DFT results

Q: What does SevenNet-0 (machine-learned potential) give for PtZn2In intermetallic (space group No. 119)?
A: The elastic stiffness constant C11 is 113.6 GPa, the elastic stiffness constant C12 is 102.5 GPa, the elastic stiffness constant C13 is 111.9 GPa, the elastic stiffness constant C33 is 186.8 GPa and the elastic stiffness constant C44 is 15.42 GPa.

Task: estimate the PBEsol result for ScZn2Ge (space group P4/mmm).
Answer: volume 15.9 Å³/atom

Q: What does LDA give for VGe2 (space group I4/mmm)?
A: The lowest optical phonon frequency at Γ (imaginary shown as negative) is 174.9 cm^-1.

Q: What does LDA give for Co3NiSi2 (cobalt nickel silicide) (space group No. 115)?
A: The volume is 11.6 Å³/atom.

Task: estimate the r2SCAN result for BaSrGa2 intermetallic (space group No. 123).
Answer: (ρλ)_ab 13.07 10⁻¹⁶ Ω m² and ρλ figure of merit for c-axis transport 39.55 10⁻¹⁶ Ω m²

Q: What does optB88-vdW give for BaAg3Pb intermetallic (space group No. 42)?
A: The density of states within about 0.4 eV of the Fermi energy is 0.464 states/eV per atom.

Q: What does rSCAN give for ZnMg3Se2Te2 (space group No. 160)?
A: The calculated minimum direct band gap is 1.855 eV.

Task: estimate the PBEsol result for SrPtO3 (strontium platinum oxide) (space group No. 74) ((100) biaxial strain, ε = -2%).
Answer: calculated energy gap 0.16 eV

Task: estimate the HSE06 result for Pb4SnSeTe4 (space group No. 12).
Answer: calculated energy gap 0.78 eV

Q: What does HSE03 give for Pd3S2 (palladium sulfide) (space group No. 155)?
A: The density of states within about 0.2 eV of the Fermi energy is 0.313 states/eV per atom.

Q: What does r2SCAN give for InGa3Al2N6 (indium gallium aluminum nitride) (space group No. 8)?
A: The calculated energy gap is 2.00 eV.

Task: estimate the r2SCAN result for Hf4Pt3NiGe4 (space group R3m).
Answer: lowest optical phonon frequency at Γ (imaginary shown as negative) 50.49 cm^-1, directionally averaged lattice thermal conductivity κL at 300 K 11.42 W/m-K, κ_lat ⊥ c at 300 K 12.81 W/m-K, phonon thermal conductivity along the c-axis at 300 K 8.626 W/m-K and directionally averaged lattice thermal conductivity at 300 K without isotope scattering 11.60 W/m-K

Q: What does HSE06 give for Pb3Zn2Se5 (lead zinc selenide) (space group No. 160) ((0001) biaxial strain, ε = -1%)?
A: The calculated minimum direct band gap is 1.343 eV.

Task: estimate the MACE-MPA-0 (machine-learned potential) result for Sr2CuZn (space group R3m) (remark: without LO-TO splitting).
Answer: highest optical phonon frequency at Γ 149 cm^-1

Q: What does LDA give for strontium carbonate (space group No. 160) (-0.75% uniaxial strain parallel to [0001])?
A: The calculated energy gap is 4.37 eV.

Task: estimate the HSE06 result for Al6SbAs5 (space group No. 8) (remark: doubtful).
Answer: average electron effective mass 0.21 m0

Q: What does LDA give for BaAsO3 (space group Fm-3m)?
A: The calculated energy gap is 0.37 eV.

Task: estimate the PBEsol result for BeCd3SeTe3 (space group No. 25) (remark: without LO-TO splitting).
Answer: highest optical phonon frequency at Γ 447 cm^-1

Q: What does HSE06 give for CuF3 (space group P6322) (-2% biaxial strain in the (10-10) plane)?
A: The volume is 10.8 Å³/atom.

Q: What does DD-RSH-CAM give for MgHg2Zn3Te6 (magnesium mercury zinc telluride) (space group No. 156) (under uniaxial strain of -3.6% in the [0001] direction, other dimensions fixed)?
A: The calculated minimum direct band gap is 1.558 eV.

Q: What does HSE06+D3 give for PtN2O2 (space group No. 166) ((0001) biaxial strain, ε = +4.5%)?
A: The calculated energy gap is 2.70 eV.

Task: estimate the PBEsol result for GaBa2SbO6 (space group No. 225).
Answer: G_VRH 89.35 GPa, Young's modulus (Voigt–Reuss–Hill average) 224.4 GPa, elastic stiffness constant C11 234.3 GPa, elastic stiffness constant C12 112.2 GPa and elastic stiffness constant C44 115.3 GPa

Task: estimate the r2SCAN result for Lu3YC2F4 (space group No. 8) (remark: without LO-TO splitting).
Answer: highest optical phonon frequency at Γ 616 cm^-1

Task: estimate the HSE06 result for Ba4Se3Te (space group No. 139).
Answer: calculated minimum direct band gap 2.671 eV